Computed values

| Compound | Case | Method | Remark | Result |
|---|---|---|---|---|
| GaN(10-10), with one NH2 on each top Ga and one H on each top N | etch step *NH + HBr(g) → Br (held as an anion, near the surface but with no covalent bond to it) + *NH-H (HBr splitting its H-Br bond), 0.99 nm² cell | HSE06-D3(BJ)//r²SCAN+rVV10 | the saddle covers only a later part of the step; the saddle may be that of another motion | calculated transition-state bandgap of the thin slab with surface states 3.32 eV |
| GaF3(01-12) at its fivefold site | ligand transfer F* + GeCl4 → Cl* + GeFCl3, which hands Cl to a top Ga atom (originally bonded to 5 F), simulation cell with a 2.01 nm² cross-section parallel to the surface | rev-vdW-DF2//r²SCAN+rVV10 | r2SCAN+rVV10 missed its lab check on barriers; a more strongly bound state lies off this path; the ligand ends on another atom | overall energy barrier, desorption included (largest energy rise from any state to any later state) 0.47 eV |
| amorphous-phase Ta3N5 | reaction Ta-N + H2 → Ta-H + H-N of one molecule with one Ta-N bond, at the bond site of the lowest-energy saddle point identified | rev-vdW-DF2 on r²SCAN+rVV10 geometries | barely checked against measurements; a learned potential made the glass; probably about 0.2 eV too low, to judge by coupled cluster on molecules; the search is unsure in glasses with a metal; the attacked bond doesn't fully break | ΔE‡ relative to the molecule's lowest minimum beside the bond 0.21 eV |
| Cl-terminated Ge(001)-(2×1) | reaction AsH3(g) + Cl* → AsH2* + HCl(g) (exchange with a surface group; the two bonds swap partners) at a surface Ge atom, cell cross-section 2.56 nm² parallel to the surface | r²SCAN+rVV10 | not checked against measurements; a higher saddle may lie on the way; the saddle covers only a later part of the step; the saddle covers only part of the step | backward barrier from the adsorbed products 0.64 eV |
| step SiI2OH* → SiI2* + OH* on the tetragonal polymorph of MoSi2, (110) facet, Mo/Si-terminated | - | rev-vdW-DF2 | - | breaking O-Si bond distance at the TS 2.32 Å; TS imaginary mode frequency with a frozen slab (absolute value) 112 cm-1; net charge on the adsorbate at the saddle point (Bader partitioning) -0.86 e; ZPE correction to the forward barrier 0.00 eV |
| single Al atom adsorbed at an A-type, square-microfaceted step of Pd(111) | - | transition-state theory on r²SCAN+rVV10 with PBEsol's prefactor | this method missed its lab check on barriers; the adatom is metastable, as it's lower once it enters or rearranges the surface; the slab's magnetism may be an artefact | k_terrace per path for hopping (T = 25 °C) 6.3e+09 s⁻¹; k_terrace per path for hopping (T = 100 °C) 2.3e+10 s⁻¹; k_terrace per path for hopping (T = 250 °C) 1e+11 s⁻¹ |
| bare Au(111) | ordered monolayer of the carboxylic acid C13H10O2 (R-COOH → RCOO* + ½ H2, R = biphenyl-4-yl), 3.43 molecules per nm², 1 per cell | rev-vdW-DF2 | this kind of calculation missed its lab check; without the herringbone reconstruction | z_max(molecules) − z_max(uncoated surface), excluding H atoms 8.9 Å |
| amorphous ternary oxide containing indium and gallium in a mole ratio of 1 to 1 | Ga atom (bonded to 4 O; 2.70 Å from the defect) at an O vacancy (charge +2; the missing O was bonded to 3 In and 1 Ga; nearest metals In at 2.4 Å, In at 2.5 Å, Ga at 2.7 Å, In at 2.7 Å and Ga at 3.2 Å) | DFT (r2SCAN) | not checked against measurements; a learned potential made the glass; the structure isn't a minimum in HSE06; without the cell's charged background, about 0.2 eV higher per unit of positive charge; with the core hole its sign may differ | Ga 1s BE shift (initial state only) vs. mean Ga BE of the defect-free film 0.11 eV; Ga 1s binding energy shift in the initial-state approximation, relative to the same atom without the defect 0.09 eV |
| gaseous Sb(SMe)3 | name: tris(methanethiolato)antimony | binary-encounter-Bethe (BEB) theory on Hartree-Fock orbitals with an ωB97M-V threshold | not checked against measurements | electron energy at the ionization cross section maximum 64 eV |
| Ga2O3 with an amorphous structure | Ga atom (bonded to 5 O at 1.87 to 2.05 Å) (the higher in coupling of 2 such), defect-free quenched configuration #8 | LAK on r²SCAN geometries | such values missed their lab check; a learned potential made the glass; the sign means little, as η is near 1 | ⁷¹Ga C_Q -12.3 MHz |
| vacancy-mediated diffusion of substitutional Zr paired with a vacancy on the Ru sublattice along the Σ3 (111)[1-10] symmetric tilt boundary of CsCl-type RuAl | - | DFT-PBEsol | not checked against measurements; the defect's lowest form includes an antisite, and might come apart | [1-10] migration barrier 3.21 eV; [11-2] migration barrier 3.21 eV; lowest-direction migration energy relative to bulk 0.67 eV; migration barrier in the easiest direction minus the bulk's, plus the segregation energy -0.88 eV |
| non-crystalline In–Ga–Zn oxide with [In]:[Ga]:[Zn] = 2:1:3 | O atom (bonded to 4 In; 3.23 Å from the defect) at an O vacancy (charge +2; the missing O was bonded to 3 In and 1 Ga; nearest metals In at 2.2 Å, In at 2.3 Å, In at 2.5 Å, Ga at 2.6 Å and Ga at 3.1 Å) | LAK on r²SCAN geometries | such values missed their lab check; a learned potential made the glass; the sign means little, as η is near 1 | oxygen-17 quadrupolar coupling C_Q 2.78 MHz |
| amorphous ternary oxide containing indium and gallium in a mole ratio of 1 to 5 | O atom (bonded to 1 In and 2 Ga; 3.19 Å from the defect) at an O vacancy holding one H (charge -1; as H on metal; the missing O was bonded to 1 In and 2 Ga; nearest metals Ga at 1.4 Å, Ga at 1.6 Å, In at 2.4 Å, Ga at 2.8 Å and Ga at 3.4 Å) | HSE06 on r²SCAN geometries | such values missed their lab check; a learned potential made the glass; metals trap two of the electrons, and in HSE06 such forms are almost never as stable as charge +1 | oxygen-17 quadrupolar coupling C_Q 6.00 MHz |
| reaction CH3OH* → CH3* + OH* on Ru(0001) precovered with 3.1 Me-amd per nm² | 1.59 nm² cell, Me-amd: N,N'-dimethylacetamidinate | harmonic transition-state theory on RPBE//rev-vdW-DF2 | the barrier may be too low, as DFT didn't follow the whole path | log10 of the reverse rate coefficient in s⁻¹ per surface site at 300 °C, for unit coverages of the reacting species 0.0; log₁₀ of the reaction probability per gas-surface collision at 300 °C, without blocking by the layer -22.9 |
| bare GaAs(110) | Cl atom (bonded to Zr; one of 2 alike) of intact adsorbed ZrCl4, coverage 0.74 per nm² | HSE06 ΔSCF on r²SCAN+rVV10 geometries | its lab check passed, but had no case like this | Cl 2p3/2 core ionization energy (relative to the vacuum level of the surface with no adsorbate, calibrated using one experimental peak) 203.69 eV |
| single Mg atom adsorbed at an A-type, square-microfaceted step of Re(0001) | - | RPBE | - | energy change on moving from the terrace to the foot of the step -0.555 eV |
| fluorinated α-Al2O3(0001) with 10.2×10¹⁴ F/cm² | ligand transfer F* + Al(CH3)3 → CH3* + AlF(CH3)2, which hands CH3 to a top Al atom (originally bonded to 2 O and 2 F; already with 2 CH3 in place of as many F), simulation cell with a 1.37 nm² cross-section parallel to the surface | r²SCAN+rVV10 | other bonds change too; the product has a lower form; the starting surface has a lower form | ZPE correction to the reaction energy (separated reactants → separated products) 0.02 eV |
| m-HfO2(001) on a-SiO2 | Si atom (bonded to 3 O at 1.62 to 1.68 Å and 1 Si at 2.60 Å; 1.4 Å from the defect's centre; 3.2 Å into the amorphous SiO2 from the interface) at an O vacancy (charge 0; 3.4 Å into the amorphous SiO2 from the interface) in a stack | r²SCAN ΔSCF on HSE06 geometries | atoms' shifts narrowly missed their lab check; one small model of the interface; the frozen core made Si's shifts 12% too large in test molecules | Si 2p XPS peak shift toward higher binding energy from the average position inside the amorphous SiO2 before the defect is introduced -0.44 eV |
| Ga on Hf's site near the interface of amorphous HfO2 on amorphous InGa3Zn2O8 | 0.8 Å into the amorphous HfO2 from interface 2, at a site bonded to 6 O | hybrid DFT (HSE06) | one site in one model; this method missed its lab check | isotropic hyperfine coupling constant A_iso of the 17O nucleus with the most spin density, charge state 0 -55.2 MHz |
| amorphous ternary oxide containing gallium and zinc in a mole ratio of 1 to 2 | Zn atom (bonded to 4 O at 1.96 to 2.01 Å), defect-free quenched configuration #3 | LAK on r²SCAN geometries | such values missed their lab check; a learned potential made the glass; the sign means little, as η is near 1 | ⁶⁷Zn NMR quadrupolar coupling parameter C_Q -4.5 MHz |
| gas-phase dissociation AsMe2(SiMe3) → AsMe(SiMe3) + CH3 | - | PBE0-D3(BJ)//ωB97X-D3(BJ) | not checked against measurements | bond dissociation energy at 0 K 2.63 eV |
| diamond (Fd-3m) with 3.12% of the C atoms replaced by As (5.5×10²¹ cm⁻³) | neutral dopants on a regular lattice, r2SCAN cell of the dopant-free crystal, SOC off | LAK on r²SCAN geometries | not checked against measurements | Fermi energy referenced to the CBM (RBA, dopant-free host, same electron density) 0.633 eV; rigid-band density of states at the Fermi level of the undoped host at the same electron concentration 1.5e+22 per eV per cm³ |
| amorphous ternary oxide containing indium and gallium in a mole ratio of 3 to 1 | O atom (bonded to 3 In and 1 Ga at 1.85 to 2.64 Å), defect-free quenched configuration #6 | r²SCAN with semicore states | such values missed their lab check; a learned potential made the glass | oxygen-17 quadrupolar coupling C_Q 2.99 MHz |
| low-cristobalite SiO2(101) (single-silanol coverage: 4.9 nm⁻²) | band of the antisymmetric C-H stretch of CH3 bonded to C (2 modes per cell) at the reacting site after the step O-SiMe3* + ZnEt2 → O-ZnEt* + SiMe3Et (earlier: SiMe3(NMe2) binds at O-H and loses NMe2 as HNMe2), cell covering 1.6 square nanometres | DFT-PBEsol | the product may have lower forms | average interatomic distance in the bonds that stretch 1.104 Å |